Lu2CCl2 [R-3m], at 4.5 GPa / HSE06+D3(BJ) / computed smallest direct gap: 1.740 eV
Ge3SnSeTe3 [P4/mmm] / PBEsol / elastic constant C44: 22.74 GPa / Poisson's ratio (Hill average): 0.215 / longitudinal speed of sound in a polycrystal: 4.081 km/s / transverse speed of sound in a polycrystal: 2.460 km/s / elastic Debye temperature: 272.4 K